Simulation summary

When Pd4Ag3Au [R-3m] is calculated with LDA (remark: doubtful: it includes the strain energy of another functional's geometry), the ΔE_mix vs. R-3m PdAg and R-3m PdAu is -11.15 meV atom⁻¹.